| crystal | space group | functional | calculated smallest valence-to-conduction band gap at the same k-point [eV] |
|---|---|---|---|
| ZrSSe | Cm | HSE | 1.414 |